Relaxed structures from a DFT study of the aqueous cleavage of the Si-O bond of Si(C6H5)(OH)2-OSiH3 (a cluster model of a low-k film or a silane's monolayer) by F⁻; 3 further explicit waters

They can include metastable forms and fragments. Learned potentials proposed many of the starting structures.

The reactants' complex (6 C, 1 F, 16 H, 6 O and 2 Si atoms, charge -1, singlet), relaxed in B3LYP-D4 in a continuum of water:
31
pbc="F F F"
O 1.809 0.433 1.855
Si 1.522 0.918 0.321
O 2.509 0.177 -0.761
C -0.262 0.654 -0.135
C -1.278 0.775 0.836
C -2.621 0.563 0.506
C -2.973 0.226 -0.806
C -1.981 0.112 -1.786
C -0.639 0.325 -1.451
O 1.895 2.511 0.255
Si 1.337 4.037 0.009
F 1.587 -2.081 2.108
O 2.276 -2.485 -0.402
O -0.888 -2.53 1.458
O -0.362 -3.119 -1.171
H 1.725 -0.561 2.02
H 2.48 -0.82 -0.73
H -1.018 1.03 1.867
H -3.393 0.657 1.273
H -4.021 0.055 -1.065
H -2.252 -0.146 -2.813
H 0.126 0.225 -2.226
H 0.061 4.003 -0.746
H 2.353 4.791 -0.763
H 1.116 4.704 1.315
H 2.077 -2.418 0.571
H 1.411 -2.739 -0.795
H 0.05 -2.345 1.753
H -1.308 -1.657 1.415
H -0.71 -2.369 -1.677
H -0.629 -2.925 -0.235

The products' complex (6 C, 1 F, 16 H, 6 O and 2 Si atoms, charge -1, singlet), relaxed in B3LYP-D4 in a continuum of water:
31
pbc="F F F"
O -1.772 1.644 -1.494
Si -0.211 1.297 -1.818
O 0.02 -0.154 -2.5
C 0.87 1.549 -0.333
C 2.093 0.859 -0.208
C 2.887 1.003 0.934
C 2.471 1.843 1.973
C 1.265 2.544 1.863
C 0.473 2.396 0.72
O -0.98 -2.049 -1.129
Si -1.36 -3.503 -1.722
F 0.203 2.38 -2.954
O -2.757 -0.363 -0.052
O -1.325 -0.075 2.353
O 0.408 -1.775 1.103
H -2.242 0.956 -0.936
H -0.361 -0.962 -1.984
H 2.426 0.192 -1.008
H 3.83 0.456 1.016
H 3.089 1.954 2.869
H 0.939 3.203 2.672
H -0.472 2.942 0.652
H -0.739 -4.616 -0.941
H -0.908 -3.674 -3.137
H -2.834 -3.756 -1.716
H -2.163 -1.063 -0.45
H -2.372 -0.215 0.842
H -0.649 -0.688 1.962
H -0.905 0.798 2.315
H -0.091 -1.905 0.24
H 1.167 -1.22 0.868

An intermediate (6 C, 1 F, 16 H, 6 O and 2 Si atoms, charge -1, singlet), relaxed in B3LYP-D4 in a continuum of water:
31
pbc="F F F"
O 0.787 2.347 2.072
Si -0.072 1.683 0.78
O -1.71 2.041 0.501
C 0.801 0.579 -0.469
C 0.426 0.562 -1.826
C 1.072 -0.265 -2.75
C 2.13 -1.084 -2.338
C 2.525 -1.077 -0.994
C 1.856 -0.262 -0.072
O -0.548 0.327 1.809
Si -0.338 0.019 3.398
F 0.338 3.13 -0.175
O -3.148 0.274 -1.059
O -0.119 -3.275 -0.934
O -1.845 -1.675 0.462
H 1.202 3.193 1.853
H -1.809 2.856 -0.014
H -0.389 1.204 -2.172
H 0.754 -0.269 -3.796
H 2.645 -1.725 -3.059
H 3.35 -1.713 -0.663
H 2.168 -0.286 0.976
H -0.927 1.066 4.275
H -1.03 -1.264 3.697
H 1.093 -0.147 3.768
H -2.649 0.929 -0.513
H -2.74 0.328 -1.936
H 0.622 -2.706 -1.196
H -0.728 -2.672 -0.437
H -2.379 -1.128 -0.156
H -1.338 -0.993 0.967

A reactant or product on its own (6 C, 10 H, 3 O and 2 Si atoms, singlet), relaxed in B3LYP-D4 in a continuum of water:
21
pbc="F F F"
O -2.459 1.404 0.023
Si -1.33 0.596 0.899
O -1.122 1.272 2.387
O -1.828 -0.916 1.258
Si -1.733 -2.525 0.921
C 0.217 0.562 -0.112
C 0.314 1.187 -1.37
C 1.5 1.13 -2.109
C 2.609 0.443 -1.602
C 2.53 -0.185 -0.354
C 1.345 -0.126 0.383
H -3.329 1.577 0.413
H -0.831 2.196 2.429
H -3.106 -3.08 0.894
H -1.08 -2.733 -0.394
H -0.943 -3.199 1.979
H -0.545 1.724 -1.779
H 1.559 1.621 -3.084
H 3.536 0.398 -2.18
H 3.395 -0.722 0.045
H 1.301 -0.623 1.356

A reactant or product on its own (6 C, 1 F, 7 H, 2 O and 1 Si atoms, singlet), relaxed in B3LYP-D4 in a continuum of water:
17
pbc="F F F"
O -1.902 2.04 -1.144
Si -0.67 1.074 -1.597
O -1.232 0.121 -2.801
F 0.518 1.991 -2.207
C 0.004 0.178 -0.139
C -0.802 -0.763 0.535
C -0.309 -1.462 1.639
C 0.997 -1.233 2.086
C 1.809 -0.303 1.428
C 1.317 0.397 0.323
H -2.484 2.435 -1.814
H -0.652 -0.547 -3.2
H -1.824 -0.954 0.196
H -0.944 -2.189 2.152
H 1.383 -1.78 2.95
H 2.829 -0.123 1.777
H 1.962 1.119 -0.183
